ordered Hf0.5Ti0.5O2(001) surface in No. 113, 6.2 Å slab by SevenNet-l3i5 (machine-learned potential) → surface formation energy 0.87 J/m^2
PdPtW(100) surface in No. 44, 4.1 Å slab by DFT-PBEsol → surface formation energy 2.75 J/m^2
ordered AlP0.5As0.25Sb0.25(11-20) surface in No. 160, 4.0 Å slab by PET-OMAD-S (machine-learned potential) → surface formation energy 0.66 J/m^2
Cd3Ca(111) surface in No. 221, 5.3 Å slab by PET-OMat-S (machine-learned potential) → surface formation energy 0.44 J/m^2
tetragonal hafnium oxide(100) surface, 14.1 Å slab by DFT-PBE (remark: doubtful: it includes the strain energy of another functional's geometry) → surface formation energy 1.13 J/m^2
Al2NiTa(100) surface in No. 119, 5.7 Å slab by PET-OMat-S (machine-learned potential) → surface formation energy 1.85 J/m^2
IrTiO4(100) surface in No. 65, 9.6 Å slab by vdW-DF-cx → surface formation energy 1.76 J/m^2
VScNO(11-20) surface in No. 160, 6.0 Å slab by DFT-PBEsol (remark: doubtful) → surface formation energy 2.22 J/m^2
PdTiSi(110) surface in No. 216, 8.2 Å slab by PET-OMat-S (machine-learned potential) → surface formation energy 1.89 J/m^2
WMo3 in R-3m, (0001) surface, 3.6 Å film by EAM (force field) → surface formation energy 2.86 J/m^2
β-zirconium monosilicide(010) surface, 14.8 Å slab by DFT (LDA) (remark: doubtful: it includes the strain energy of another functional's geometry) → surface formation energy 2.35 J/m^2
TiSb2 in I4/mcm, (101) surface, 10.8 Å film by DFT (r2SCAN) (remark: doubtful: it includes the strain energy of another functional's geometry) → surface formation energy 0.93 J/m^2
Ge6SiC(11-20) surface in No. 156, 3.8 Å slab by DFT (r2SCAN) (remark: doubtful: it includes the strain energy of another functional's geometry) → surface formation energy 0.67 J/m^2
FeCoNi in Imm2, (010) surface, 3.5 Å film by DFT-PBEsol → surface formation energy 2.80 J/m^2
TaAsP(100) surface in No. 12, 11.9 Å slab by DFT-PBE (remark: doubtful: it includes the strain energy of another functional's geometry) → surface formation energy 1.54 J/m^2
rosiaite-type calcium metaantimonate(11-20) surface, 10.5 Å slab by DFT-PBEsol → surface formation energy 1.40 J/m^2
dhcp aluminum(0001) surface in No. 194, 11.7 Å slab by PW91 → surface formation energy 0.78 J/m^2 [experiment: Al (Fm-3m): mean surface energy 1.14 J/m² (in ultra high vacuum or helium)]
ordered AlP0.5As0.5(11-20) surface in No. 160, 9.9 Å slab by DFT (LDA) (remark: doubtful: it includes the strain energy of another functional's geometry) → surface formation energy 1.02 J/m^2
VTaP2(100) surface in No. 44, 8.0 Å slab by DFT-PBEsol → surface formation energy 3.03 J/m^2
NiCoAs2(001) surface in No. 58, 9.1 Å slab by DFT-PBEsol (remark: doubtful: it includes the strain energy of another functional's geometry) → surface formation energy 1.30 J/m^2
wurtzite AlN in P63mc, (10-10) surface, 13.5 Å film by MACE-MPA-0+D3(BJ) (machine-learned potential) → surface formation energy 2.49 J/m^2
Heusler SnFe2Ti(110) surface in No. 225, 6.3 Å slab by DFT-PBEsol (remark: doubtful) → surface formation energy 2.35 J/m^2
petříčekite (copper diselenide), (100) surface plane, 9.9 Å slab by DFT-PBEsol → surface formation energy 0.54 J/m^2
zirconium germanate(001) surface in No. 88, 5.3 Å slab by DFT-PBE (remark: doubtful: it includes the strain energy of another functional's geometry) → surface formation energy 0.79 J/m^2